Relaxed structures from a DFT study of an O vacancy near the interface of amorphous La2O3 on amorphous SiO2

They can include metastable forms and reference structures, such as a clean host or a free molecule. Learned potentials proposed many of the starting structures, and made any amorphous part.

A reaction's end (FHLa36O123Si35), relaxed in r2SCAN:
196
Lattice="11 0 0 0 11 0 0 0 26.0342" pbc="T T T"
Si 1.357 3.938 0.039
La 4.885 10.451 0.077
O 5.698 8.096 0.264
O 0.919 8.236 0.355
La 1.324 0.91 0.459
O 7.393 10.85 0.608
O 9.968 0.429 0.822
La 8.7 3.01 0.757
O 0.101 3.297 0.84
O 2.711 3.388 0.825
La 10.296 6.48 0.9
O 3.001 10.488 1.094
La 2.788 7.035 1.377
O 6.087 3.272 1.527
O 8.768 4.989 2.179
La 7.237 8.983 2.471
O 5.365 10.548 2.45
O 0.881 6.104 2.587
O 9.51 8.297 2.571
O 8.595 2.054 2.835
La 6.453 5.318 2.793
O 1.286 0.963 2.929
O 4.093 5.732 2.912
La 10.05 0.047 3.278
La 2.714 3.82 3.317
La 6.346 1.533 3.415
O 2.706 8.294 3.388
La 3.113 10.621 3.485
O 6.393 7.483 4.028
O 4.056 2.193 4.082
La 9.625 3.91 4.206
La 0.2 7.577 4.215
O 7.915 10.266 4.359
O 6.957 4.044 4.551
O 0.99 3.654 4.867
O 0.351 9.861 4.896
O 10.101 1.654 5.032
La 4.012 7.144 4.952
O 3.583 4.912 5.591
O 10.001 5.79 5.628
O 6.309 1.41 5.753
La 1.229 1.493 5.772
O 3.015 10.685 5.987
O 1.812 7.343 6.087
La 7.425 8.517 6.072
La 5.329 3.466 6.191
La 8.453 0.986 6.463
La 1.443 5.104 6.759
O 5.269 8.161 6.85
La 1.318 9.422 7.065
O 8.736 3.079 7.583
O 7.382 10.279 7.641
O 10.601 0.164 7.729
O 1.51 2.758 7.716
La 4.868 10.538 7.685
La 8.809 5.587 7.776
O 8.887 7.909 7.798
O 6.275 4.933 8.06
O 5.024 1.999 8.301
O 10.921 5.203 8.605
O 2.815 9.899 8.664
O 2.915 5.373 8.842
La 4.85 6.775 9.03
La 10.573 2.762 9.177
La 9.313 9.796 9.166
La 7.019 2.942 9.277
La 3.171 2.921 9.383
O 5.206 9.099 9.792
O 8.87 1.323 10.045
O 8.578 4.51 10.14
La 1.187 6.051 10.435
O 0.168 8.551 10.513
O 1.151 3.644 10.736
O 2.633 1.193 10.921
La 2.848 9.778 10.886
O 6.15 6.538 11.113
O 3.216 7.252 11.114
O 8.516 9.78 11.422
O 4.186 3.784 11.527
O 6.54 2.387 11.593
La 6.382 8.821 11.684
La 8.052 5.316 12.139
La 8.523 1.099 12.243
Si 5.394 3.152 12.43
O 4.836 10.51 12.414
La 1.997 2.556 12.58
O 10.687 6.222 12.644
La 10.309 8.716 12.652
La 4.273 6.074 12.773
O 0.034 1.373 13.001
O 1.592 9.639 13.095
O 8.899 3.324 13.212
O 6.008 4.414 13.227
O 1.986 5.034 13.191
O 4.613 2.055 13.395
O 8.211 7.566 13.376
Si 4.755 0.447 13.7
Si 0.607 5.587 13.821
O 5.703 7.666 13.893
O 9.518 10.631 14.041
Si 10.622 0.726 14.443
O 3.369 0.168 14.502
Si 2.087 10.16 14.525
O 6.139 0.286 14.576
Si 7.152 7.699 14.607
Si 9.499 3.448 14.696
O 10.804 4.442 14.663
O 0.997 6.795 14.903
O 0.902 0.054 15.224
O 9.982 2.001 15.28
O 3.595 6.34 15.447
O 2.559 8.863 15.402
O 7.353 9.093 15.428
O 8.311 4.052 15.637
O 7.447 6.537 15.709
Si 2.276 7.321 15.731
Si 6.727 10.495 15.88
O 5.715 4.731 16.326
Si 7.338 5.094 16.407
O 7.849 0.377 16.642
Si 4.285 5.402 16.652
O 5.474 10.28 16.887
O 3.095 4.35 16.989
O 2.07 7.266 17.359
O 0.775 3.152 17.752
O 4.491 6.421 17.898
Si 8.3 1.132 17.991
O 7.874 5.114 17.953
H 0.531 6.669 17.984
O 9.911 1.32 18.12
O 7.617 2.595 18.128
Si 2.274 3.592 18.17
F 10.751 6.259 18.3
Si 3.332 7.437 18.412
O 3.864 8.936 18.442
Si 5.14 9.916 18.417
O 3.189 2.3 18.485
Si 10.568 2.685 18.764
Si 8.428 3.845 18.835
O 6.441 9.185 19.092
O 4.719 0.254 19.226
O 7.804 0.355 19.309
O 2.033 4.545 19.463
Si 3.623 1.332 19.699
O 2.829 6.997 19.852
Si 7.544 9.948 20.017
O 2.3 0.58 20.247
O 0.268 2.309 20.214
O 8.988 9.248 20.27
O 7.957 4.022 20.383
Si 2.509 5.595 20.587
O 4.27 2.282 20.841
Si 1 1.119 21.068
O 3.86 4.957 21.191
O 0.315 8.325 21.224
O 10.923 10.927 21.188
Si 10.203 9.494 21.342
O 6.779 10.209 21.41
O 1.444 6.009 21.747
Si 4.42 3.573 21.793
Si 7.564 3.79 21.925
O 5.959 3.81 22.142
Si 1.299 7.561 22.265
O 2.829 8.157 22.257
O 1.603 1.641 22.487
O 8.081 2.342 22.478
O 8.158 4.991 22.809
O 9.51 9.462 22.791
Si 6.269 10.143 22.908
O 4.716 9.745 23.121
O 3.608 3.297 23.173
Si 3.84 8.415 23.472
O 6.36 0.603 23.6
Si 2.471 2.227 23.736
O 4.878 7.234 23.814
O 0.787 7.815 23.774
O 7.129 9.072 23.756
Si 7.569 1.679 23.876
O 8.937 7.152 23.996
Si 8.709 8.73 23.958
Si 8.286 5.681 24.263
O 8.785 0.867 24.593
O 1.403 3.077 24.633
O 0.933 10.379 24.75
O 3.331 1.334 24.776
O 7.001 2.775 24.883
O 3.014 8.701 24.852
O 6.826 5.942 24.965
Si 1.306 8.865 24.969
O 9.199 4.931 25.314
Si 5.499 6.838 25.291
O 9.141 9.31 25.404
La 4.858 3.505 25.701
O 1.35 5.517 25.923
Si 8.823 10.845 25.901
O 4.509 5.783 26.002

A reaction's end (FHLa36O123Si35), relaxed in r2SCAN:
196
Lattice="11 0 0 0 11 0 0 0 26.0342" pbc="T T T"
O 4.579 5.745 0.028
La 4.912 10.42 0.044
Si 1.326 3.818 0.113
O 0.963 8.131 0.262
O 5.71 8.082 0.262
La 1.331 0.759 0.464
O 7.415 10.739 0.539
O 9.96 0.388 0.781
La 8.704 2.951 0.765
O 2.713 3.264 0.832
La 10.336 6.399 0.863
O 0.092 3.285 1.014
O 3.017 10.34 1.074
La 2.814 7.048 1.381
O 6.052 3.267 1.551
O 8.766 4.977 2.149
O 5.387 10.582 2.414
La 7.246 8.985 2.473
O 0.893 6.111 2.561
O 9.524 8.331 2.571
O 8.579 2.019 2.837
La 6.448 5.323 2.76
O 1.282 0.845 2.907
O 4.091 5.737 2.928
La 10.036 0.021 3.282
La 2.726 3.825 3.306
La 6.324 1.556 3.438
O 2.703 8.284 3.399
La 3.151 10.602 3.477
O 6.384 7.494 4.037
O 4.004 2.164 4.098
La 9.649 3.907 4.172
La 0.192 7.576 4.206
O 7.891 10.278 4.371
O 6.936 4.039 4.524
O 0.999 3.657 4.844
O 0.275 9.834 4.947
O 10.115 1.661 5.021
La 4.012 7.149 4.971
O 3.577 4.921 5.601
O 10.008 5.779 5.612
O 6.291 1.431 5.78
La 1.248 1.502 5.764
O 2.99 10.673 5.972
O 1.803 7.356 6.094
La 7.409 8.552 6.085
La 5.336 3.505 6.207
La 8.456 1.011 6.458
La 1.432 5.12 6.754
O 5.251 8.196 6.876
La 1.289 9.428 7.079
O 8.726 3.107 7.582
O 1.513 2.783 7.705
O 7.371 10.318 7.653
La 4.848 10.586 7.689
O 10.578 0.21 7.756
La 8.806 5.619 7.766
O 8.891 7.944 7.794
O 6.265 4.979 8.059
O 5.005 2.046 8.311
O 10.91 5.234 8.599
O 2.782 9.974 8.674
O 2.898 5.433 8.853
La 4.832 6.84 9.054
La 10.572 2.783 9.162
La 9.291 9.841 9.186
La 7.013 2.987 9.278
La 3.16 2.979 9.392
O 5.17 9.188 9.82
O 8.864 1.391 10.063
O 8.548 4.57 10.148
La 1.156 6.099 10.444
O 0.111 8.608 10.534
O 1.125 3.7 10.733
O 2.609 1.264 10.938
La 2.835 9.863 10.897
O 6.132 6.647 11.13
O 3.186 7.316 11.127
O 8.489 9.869 11.449
O 4.141 3.863 11.533
O 6.488 2.429 11.58
La 6.353 8.922 11.719
La 8.039 5.423 12.136
La 8.5 1.206 12.26
Si 5.365 3.231 12.415
O 4.825 10.604 12.478
La 1.973 2.643 12.595
O 10.606 6.301 12.643
La 10.272 8.811 12.681
La 4.245 6.159 12.79
O 10.98 1.532 13.055
O 1.537 9.781 13.083
O 6.004 4.508 13.162
O 1.904 5.131 13.189
O 8.788 3.431 13.31
O 4.589 2.162 13.416
O 8.172 7.683 13.432
Si 4.717 0.556 13.752
Si 0.532 5.692 13.831
O 5.661 7.771 13.942
O 9.464 10.771 14.064
O 3.305 0.294 14.517
Si 10.571 0.857 14.486
Si 2.032 10.272 14.525
O 6.062 0.42 14.684
O 10.732 4.567 14.706
Si 7.109 7.831 14.659
Si 9.43 3.57 14.773
O 0.897 6.929 14.893
O 0.844 0.148 15.242
O 9.946 2.128 15.352
O 3.433 6.358 15.38
O 2.512 8.954 15.364
O 7.326 9.237 15.47
Si 2.191 7.423 15.731
O 8.285 4.194 15.771
O 7.388 6.671 15.777
O 5.596 4.804 15.979
Si 6.691 10.628 15.965
Si 7.152 5.19 16.354
Si 4.205 5.41 16.506
O 7.776 0.57 16.731
O 3.197 4.207 16.903
O 5.461 10.335 16.986
O 2.092 7.387 17.35
O 1.459 2.361 17.729
O 4.477 6.392 17.763
O 10.074 1.141 18.023
O 7.211 5.146 17.987
Si 8.453 1.201 18.061
Si 2.641 3.368 18.17
O 8.016 2.735 18.339
H 10.457 3.612 18.356
Si 3.36 7.405 18.38
Si 5.251 9.868 18.512
Si 0.06 2.316 18.57
O 4 8.858 18.585
O 3.832 2.455 18.772
Si 7.874 4.159 19.075
O 6.627 9.17 19.056
O 2.026 4.386 19.298
O 4.938 0.157 19.443
O 7.957 0.396 19.362
F 9.222 4.852 19.523
O 2.879 6.82 19.779
Si 3.925 1.306 19.917
Si 7.702 9.949 19.998
O 2.506 0.608 20.246
O 0.372 2.09 20.164
O 9.131 9.207 20.193
O 7.102 3.965 20.488
Si 2.516 5.41 20.463
Si 1.145 0.978 21.062
O 3.85 4.721 21.068
O 0.166 10.71 21.149
O 4.457 2.085 21.243
O 0.381 8.118 21.152
Si 10.336 9.343 21.29
O 6.956 10.171 21.408
O 1.479 5.814 21.654
Si 4.318 3.508 22.006
Si 7.246 3.782 22.092
Si 1.372 7.366 22.194
O 2.915 7.925 22.194
O 1.596 1.516 22.518
O 7.857 2.326 22.498
O 5.73 3.868 22.695
O 9.613 9.327 22.725
O 8.068 4.966 22.798
Si 6.342 10.01 22.86
O 4.795 9.561 22.954
O 3.302 3.39 23.258
Si 3.913 8.268 23.401
O 6.342 0.434 23.635
O 0.865 7.682 23.696
O 7.213 8.932 23.691
Si 2.365 2.146 23.803
O 4.949 7.11 23.826
Si 7.508 1.56 23.899
Si 8.8 8.632 23.908
O 9.046 7.054 23.992
Si 8.327 5.619 24.263
O 8.794 0.772 24.512
O 0.976 10.275 24.689
O 3.344 1.29 24.764
O 1.239 2.845 24.763
O 3.072 8.63 24.754
Si 1.365 8.76 24.876
O 6.96 2.584 24.988
O 6.926 5.938 25.057
O 9.247 4.798 25.254
Si 5.557 6.792 25.324
O 9.213 9.246 25.344
La 4.843 3.464 25.695
Si 8.847 10.768 25.841
O 1.376 5.389 25.919

A reaction's end (FHLa36O123Si35), relaxed in r2SCAN:
196
Lattice="11 0 0 0 11 0 0 0 26.0342" pbc="T T T"
Si 1.344 3.946 0.026
La 4.866 10.457 0.081
O 5.667 8.1 0.242
O 0.908 8.242 0.355
La 1.308 0.922 0.461
O 7.376 10.856 0.614
O 9.952 0.43 0.825
La 8.686 3.016 0.762
O 0.087 3.3 0.821
O 2.696 3.401 0.819
La 10.281 6.485 0.904
O 2.98 10.493 1.093
La 2.776 7.033 1.374
O 6.076 3.28 1.523
O 8.76 4.989 2.187
La 7.223 8.984 2.471
O 5.346 10.546 2.451
O 0.873 6.104 2.584
O 9.496 8.294 2.568
O 8.581 2.057 2.837
La 6.443 5.319 2.799
O 1.272 0.975 2.925
O 4.084 5.732 2.903
La 10.037 0.05 3.28
La 2.699 3.821 3.316
La 6.331 1.532 3.414
O 2.695 8.294 3.384
La 3.092 10.621 3.485
O 6.379 7.484 4.027
O 4.045 2.196 4.079
La 9.608 3.91 4.216
La 0.19 7.576 4.213
O 7.901 10.265 4.354
O 6.947 4.048 4.557
O 0.976 3.655 4.869
La 4 7.144 4.95
O 0.349 9.861 4.885
O 10.088 1.651 5.034
O 3.57 4.913 5.584
O 9.991 5.794 5.629
O 6.3 1.413 5.748
La 1.216 1.495 5.777
O 3.003 10.688 5.987
O 1.801 7.343 6.082
La 7.41 8.518 6.072
La 5.315 3.466 6.191
La 8.441 0.988 6.468
La 1.431 5.106 6.761
O 5.255 8.162 6.847
La 1.307 9.421 7.063
O 8.726 3.083 7.576
O 7.368 10.279 7.639
O 10.592 0.158 7.72
O 1.497 2.761 7.717
La 4.855 10.536 7.687
La 8.797 5.589 7.778
O 8.873 7.91 7.796
O 6.263 4.932 8.059
O 5.012 1.998 8.296
O 10.911 5.207 8.605
O 2.801 9.895 8.662
O 2.904 5.376 8.839
La 4.838 6.775 9.035
La 10.56 2.771 9.181
La 9.304 9.794 9.166
La 7.007 2.943 9.273
La 3.161 2.924 9.384
O 5.193 9.101 9.792
O 8.858 1.322 10.036
O 8.57 4.507 10.135
La 1.177 6.053 10.439
O 0.15 8.544 10.506
O 1.142 3.643 10.733
O 2.628 1.194 10.918
La 2.842 9.78 10.886
O 6.142 6.54 11.111
O 3.206 7.252 11.118
O 8.505 9.78 11.418
O 4.175 3.789 11.525
O 6.53 2.395 11.588
La 6.372 8.819 11.686
La 8.041 5.317 12.137
La 8.511 1.1 12.237
Si 5.384 3.158 12.427
O 4.829 10.512 12.412
La 1.989 2.554 12.581
O 10.677 6.221 12.639
La 10.299 8.715 12.65
La 4.258 6.077 12.787
O 0.021 1.378 12.995
O 1.572 9.652 13.078
O 8.889 3.324 13.205
O 5.997 4.418 13.226
O 1.972 5.028 13.186
O 4.607 2.058 13.391
O 8.203 7.564 13.373
Si 4.741 0.449 13.697
Si 0.597 5.591 13.82
O 5.697 7.666 13.894
O 9.502 10.635 14.031
Si 10.609 0.727 14.436
O 3.346 0.179 14.486
Si 2.071 10.161 14.512
O 6.117 0.284 14.582
Si 7.146 7.698 14.607
Si 9.486 3.45 14.69
O 10.788 4.448 14.662
O 0.993 6.8 14.891
O 0.886 0.051 15.216
O 9.97 2.002 15.274
O 3.584 6.336 15.446
O 2.555 8.862 15.371
O 7.349 9.095 15.423
O 8.294 4.05 15.629
O 7.446 6.539 15.71
Si 2.262 7.326 15.741
Si 6.707 10.488 15.881
O 5.708 4.743 16.34
Si 7.331 5.095 16.407
O 7.822 0.377 16.649
Si 4.276 5.417 16.663
O 5.454 10.251 16.882
O 3.093 4.356 17.007
O 2.074 7.293 17.351
O 0.765 3.17 17.766
O 7.893 5.116 17.946
O 4.482 6.434 17.91
Si 8.294 1.137 17.986
O 9.906 1.321 18.1
O 7.615 2.601 18.13
Si 2.274 3.589 18.179
Si 3.303 7.442 18.412
Si 5.131 9.909 18.42
O 3.174 2.279 18.464
O 3.854 8.939 18.49
Si 10.563 2.674 18.769
Si 8.432 3.849 18.84
O 6.444 9.188 19.087
O 4.74 0.265 19.216
O 7.822 0.359 19.315
O 2.051 4.503 19.501
F 10.454 6.213 19.486
Si 3.635 1.335 19.686
O 2.8 6.989 19.854
H 10.641 6.945 20.04
Si 7.538 9.955 20.013
O 0.257 2.261 20.212
O 2.327 0.571 20.253
O 8.978 9.239 20.273
O 7.944 4.019 20.382
Si 2.517 5.587 20.595
O 4.276 2.305 20.815
Si 1.017 1.092 21.067
O 3.88 4.978 21.206
O 0.227 8.222 21.218
O 10.98 10.86 21.19
Si 10.183 9.479 21.353
O 6.779 10.22 21.408
Si 4.425 3.579 21.788
O 1.462 5.994 21.775
Si 7.565 3.789 21.925
O 5.962 3.803 22.156
O 2.784 8.2 22.243
Si 1.285 7.541 22.282
O 1.6 1.623 22.489
O 8.085 2.343 22.481
O 8.162 4.992 22.806
O 9.498 9.472 22.801
Si 6.252 10.159 22.9
O 4.697 9.764 23.094
O 3.604 3.286 23.16
Si 3.812 8.444 23.452
O 6.344 0.616 23.594
Si 2.467 2.224 23.733
O 4.841 7.254 23.789
O 0.762 7.829 23.776
O 7.108 9.086 23.754
Si 7.56 1.684 23.877
O 8.913 7.161 23.983
Si 8.684 8.738 23.964
Si 8.261 5.69 24.257
O 8.769 0.862 24.594
O 1.401 3.084 24.621
O 3.322 1.336 24.78
O 2.992 8.728 24.835
O 0.901 10.391 24.752
O 6.995 2.781 24.884
O 6.789 5.952 24.928
Si 1.287 8.882 24.972
O 9.163 4.952 25.325
Si 5.465 6.847 25.263
O 9.117 9.31 25.411
La 4.848 3.512 25.697
O 1.329 5.526 25.911
Si 8.806 10.848 25.907
O 4.474 5.789 25.969

A reaction's end (FHLa36O123Si35), relaxed in r2SCAN:
196
Lattice="11 0 0 0 11 0 0 0 26.0342" pbc="T T T"
Si 1.404 3.865 0.027
La 4.91 10.421 0.077
O 5.754 8.055 0.241
O 0.963 8.17 0.352
La 1.348 0.847 0.478
O 7.414 10.835 0.559
O 9.972 0.441 0.792
La 8.725 2.961 0.757
O 0.141 3.258 0.84
O 2.762 3.354 0.824
La 10.344 6.398 0.864
O 3.013 10.407 1.101
La 2.829 6.999 1.373
O 6.148 3.266 1.516
O 8.808 4.956 2.174
O 5.388 10.543 2.441
O 9.526 8.27 2.548
La 7.268 8.966 2.461
O 0.931 6.057 2.559
O 8.609 2.027 2.846
La 6.482 5.313 2.782
O 1.307 0.932 2.917
O 4.123 5.699 2.92
La 10.06 0.035 3.277
La 2.701 3.809 3.311
La 6.355 1.522 3.415
O 2.728 8.264 3.385
La 3.123 10.59 3.491
O 6.404 7.485 4.029
O 4.076 2.21 4.087
La 9.617 3.888 4.221
La 0.211 7.553 4.176
O 7.925 10.261 4.351
O 6.968 4.046 4.546
O 0.982 3.64 4.875
O 0.36 9.825 4.865
O 10.114 1.626 5.035
La 4.014 7.118 4.958
O 3.55 4.901 5.601
O 10.012 5.79 5.62
O 6.312 1.41 5.754
La 1.226 1.501 5.812
O 2.992 10.696 5.984
O 1.806 7.337 6.071
La 7.387 8.553 6.083
La 5.301 3.454 6.163
La 8.458 0.986 6.473
La 1.407 5.12 6.765
O 5.23 8.18 6.858
La 1.284 9.409 7.047
O 8.725 3.101 7.548
O 10.556 0.105 7.701
La 8.772 5.606 7.742
O 7.339 10.308 7.664
La 4.816 10.559 7.703
O 1.447 2.787 7.753
O 8.839 7.925 7.807
O 6.238 4.95 8.053
O 4.946 2.03 8.28
O 10.878 5.267 8.611
O 2.733 9.955 8.676
O 2.868 5.43 8.864
La 4.806 6.802 9.037
La 10.517 2.85 9.227
La 6.976 2.95 9.224
La 9.272 9.813 9.188
La 3.121 2.973 9.404
O 5.116 9.154 9.792
O 8.824 1.359 10.036
O 8.553 4.5 10.103
La 1.119 6.124 10.459
O 0.098 8.605 10.562
O 1.098 3.73 10.765
O 2.551 1.259 10.941
La 2.77 9.852 10.902
O 6.088 6.608 11.092
O 3.138 7.308 11.184
O 6.425 2.436 11.525
O 8.447 9.841 11.452
O 4.061 3.85 11.57
La 6.299 8.884 11.68
La 7.989 5.385 12.081
La 8.432 1.175 12.233
Si 5.321 3.219 12.404
O 4.795 10.594 12.443
La 1.932 2.637 12.612
O 10.582 6.297 12.636
La 10.221 8.792 12.699
La 4.173 6.132 12.832
O 10.895 1.586 13.026
O 5.969 4.498 13.136
O 1.483 9.818 13.096
O 8.709 3.401 13.256
O 1.827 5.092 13.305
O 4.583 2.134 13.418
O 8.105 7.58 13.362
Si 4.714 0.525 13.734
Si 0.437 5.686 13.876
O 5.589 7.786 13.89
O 9.461 10.762 14.048
O 3.324 0.245 14.532
Si 10.518 0.901 14.459
Si 1.984 10.312 14.534
O 6.095 0.379 14.626
Si 7.049 7.772 14.586
Si 9.288 3.562 14.744
O 10.554 4.604 14.728
O 0.757 6.944 14.944
O 0.84 0.279 15.213
O 9.822 2.128 15.334
O 7.391 9.179 15.343
O 3.273 6.403 15.415
O 2.345 8.995 15.425
O 8.069 4.145 15.676
O 7.228 6.617 15.717
Si 2.042 7.461 15.788
O 5.35 4.806 15.85
Si 6.714 10.53 15.881
Si 6.919 5.131 16.252
Si 4.023 5.418 16.518
O 7.763 0.415 16.756
O 5.45 10.123 16.814
O 3.005 4.243 16.981
O 1.996 7.433 17.417
O 0.933 2.817 17.798
O 4.362 6.38 17.773
O 6.891 5.032 17.874
O 9.986 1.118 18.149
Si 8.355 1.167 18.063
O 7.889 2.699 18.14
Si 2.358 3.451 18.237
Si 3.297 7.43 18.414
Si 5.275 9.826 18.384
H 9.188 4.965 18.569
O 4 8.862 18.589
O 3.346 2.249 18.681
Si 7.964 4.199 18.778
Si 10.949 2.163 18.896
O 6.661 9.175 18.968
O 5.017 0.245 19.126
O 7.868 0.436 19.419
O 1.974 4.447 19.463
F 10.063 3.252 19.637
Si 3.933 1.221 19.793
O 2.847 6.884 19.845
Si 7.67 9.948 19.989
O 0.796 1.678 20.156
O 9.141 9.277 20.205
O 7.553 4.103 20.353
O 2.837 0.231 20.466
Si 2.566 5.47 20.567
O 4.591 2.161 20.941
O 3.942 4.786 21.059
Si 1.445 0.639 21.195
O 0.226 7.924 21.25
Si 10.31 9.255 21.35
O 0.368 10.465 21.307
O 6.847 10.031 21.371
Si 4.498 3.499 21.843
O 1.602 5.826 21.829
Si 7.499 3.833 21.94
O 2.825 8.092 22.247
Si 1.342 7.375 22.302
O 8.072 2.379 22.425
O 5.943 3.871 22.416
O 1.825 1.323 22.601
O 9.527 9.343 22.748
O 8.222 5.014 22.761
Si 6.312 10.076 22.864
O 4.752 9.687 23.062
O 3.576 3.243 23.152
Si 3.868 8.368 23.438
O 6.41 0.565 23.481
Si 7.6 1.647 23.813
Si 2.583 2.102 23.801
O 4.91 7.19 23.789
O 0.833 7.722 23.795
O 7.16 9.041 23.773
Si 8.737 8.688 23.97
O 8.967 7.113 24.079
Si 8.31 5.633 24.255
O 8.819 0.817 24.512
O 1.456 2.914 24.66
O 3.059 8.661 24.828
O 0.975 10.316 24.756
O 3.505 1.301 24.86
O 7.04 2.689 24.88
O 6.835 5.867 24.936
Si 1.352 8.802 24.966
O 9.214 4.851 25.289
Si 5.53 6.8 25.27
O 9.197 9.306 25.386
La 4.93 3.49 25.688
O 1.384 5.44 25.863
Si 8.846 10.837 25.856
O 4.531 5.764 25.994
